With DFT (r2SCAN), we obtain for HfIrV (Imma) a formation energy from the elements of -0.78 eV/atom.

Calculations on CuInS5Zn3 (C222_1) with r2SCANh yield a formation energy from the elements of -0.89 eV/atom.

With DFT (r2SCAN), we obtain for AsAuO4 (C2/c) a formation energy from the elements of -0.79 eV/atom.

Calculations on NaNbSe2 (P6_3/mmc) with r2SCAN+rVV10 yield a formation energy from the elements of -1.20 eV/atom.

Calculations on B2MoNb (Amm2) with DFT (r2SCAN) yield a formation energy from the elements of -0.69 eV/atom.

With DFT (r2SCAN), we obtain for Ag2SnTe4Tl2 (P2/c) a formation energy from the elements of -0.12 eV/atom.

Calculations on In2Se4Sn (Pnma) with r2SCAN+rVV10 yield a formation energy from the elements of -0.60 eV/atom.

With DFT (r2SCAN), we obtain for LaNiSi2 (Cmcm) a formation energy from the elements of -0.83 eV/atom.

With r2SCAN+U, we obtain for CuCrSbO6 (P42nm) a formation energy from the elements of -1.48 eV/atom.

With DFT (r2SCAN), we obtain for AsIn3S3 (R3m) a formation energy from the elements of -0.63 eV/atom.

With r2SCAN+rVV10, we obtain for LiAlSnSe4 (I-4) a formation energy from the elements of -0.87 eV/atom.

With DFT (r2SCAN), we obtain for CaSO3 (R-3) a formation energy from the elements of -2.27 eV/atom. In experiments on CaSO3 (phase not stated), the formation enthalpy is -1156 kJ/mol (298 K).